{"formula": "Ge7Si3", "sg": "Cm", "case": "P substituting for Si (next to 3 Ge and 1 Si), 1 in 9", "xc": "PBEsol", "unit-cell parameter a [Å]": 6.828, "unit-cell edge length b [Å]": 19.69, "lattice parameter c [Å]": 3.974, "⟨d_NN⟩ (dopant site, 4-fold coordination) [Å]": 2.392, "volume change per atom [%]": 0.004}